Crystal	Space group	System	Functional	Remark	Result
Ru(0001) (clean surface)	-	N atom (bonded to 2 C and Ta; one of 2 alike) of intact adsorbed Ta(NMe2)5, adsorbate coverage of 0.99 per nm²	r2SCAN on r2SCAN+rVV10 geometries	at best metastable, as a reacted form is lower; the hole is probably overscreened in this small cell; a charge-transfer final state, so the main line may lie higher	Bader charge of N with the core hole (hole charge included) -1.17 e; Bader electrons gained by the adsorbate upon core-hole creation (overestimates the charge transfer) 0.83
cubic In$_{2}$O$_{3}$ (space group Ia-3) in which Ga replaces 1.56% of the In atoms (4.8×10²⁰ cm⁻³)	-	charge-neutral periodic doping, site bonded to 6 oxygen atoms, cell fixed to the undoped r2SCAN lattice, dopant site symmetry -3, no spin-orbit interaction	r2SCAN	the same calculation in HSE06 missed its lab check; another form is close in energy, and other methods may prefer it	calculated doping-induced change in the separation of the host-like conduction and valence band edges -0.013 eV
hydroxylated bixbyite In$_{2}$O$_{3}$(111) (3.4 bridging OH/nm²) after adsorption of 3.4 HCl/nm²	-	removal of one surface atom as InCl3(g), cell area 1.78 nm²	HSE06//r2SCAN+rVV10	not checked against measurements; a rebuilt layer, which a real surface needn't reach; an upper bound	E$_{removal}$ (easiest site found, any ligands from the surface) 2.95 eV
Ir (iridium)	No. 225	substrate-free layer, 0.22 nm thick, parallel to the (111) plane, 1-atomic-layer slab	r2SCAN	this method missed its lab check on elements' work functions; the relaxation wasn't fully converged; magnetic here, unlike the bulk, perhaps spuriously	workfunction ϕ 6.01 eV
amorphous InGaZnO4	-	O atom (bonded to 2 Ga and 1 Zn at 1.85 to 1.95 Å) (the lower in coupling of 2 such), defect-free, quenched sample 8	HSE06 on r2SCAN geometries	such values missed their lab check; a learned potential made the glass	C_Q(¹⁷O) 3.96 MHz
unsupported (110) nanosheet of 10 cation layers taken from cubic rock-salt AlN (Fm-3m)	-	before adsorption	HSE06 on r2SCAN+rVV10 geometries	not checked against measurements; the k-mesh can miss a band edge	ionization energy averaged over both surfaces 5.20 eV; electron affinity averaged over both surfaces 2.79 eV; calculated energy gap (counting any surface states) 2.4 eV
M-phase (P21/c) HfO$_{2}$ (100) film with 6 layers of metal ions and vacuum on both sides	-	after replacement of 2 O with 2 NH per 27 Å² on each of the two surfaces	one-shot HSE06 on r2SCAN+rVV10 orbitals and geometries	this method missed its lab check; sensitive to the arrangement of H; the k-mesh can miss a band edge	depth of the bulk valence band maximum below the average of the two surface vacuum levels 6.90 eV
Hf$_{0.5}$Zr$_{0.5}$O$_{2}$ (polar orthorhombic Pca2₁) doped with Y on 6.25% of the cation sublattice and charge-balanced by vacancies on 1.56% of O sites	-	(001) film with ε$_{xx}$ = ε$_{yy}$ = +2% in the film plane, one Hf$_{15}$Zr$_{15}$Y$_{2}$O$_{63}$ SQS supercell, all polar units switched together via the tetragonal phase	PBEsol	not checked against measurements; the tetragonal structure is no minimum here, so the path may pass by others	ΔE(reversed − initial), same dopant site occupancy 13.4 meV per formula unit; c-axis spontaneous polarization, half the polarization change on switching 42.7 μC cm⁻²